First-principles data

[DFT-r2SCAN] rhombohedral RuTi₃Te₆ (#148): EFG tensor eigenvalue V_zz for Ru = 0.70 ×10²¹ V/m², (V_xx − V_yy)/V_zz at the Ru site = 0.00, magnitude of the Ru quadrupole coupling constant = 7.82 MHz, Ru NQR frequency ν_NQR (highest line) = 2.35 MHz, EFG tensor eigenvalue V_zz for Te = 13.7 ×10²¹ V/m², (V_xx − V_yy)/V_zz at the Te site = 0.19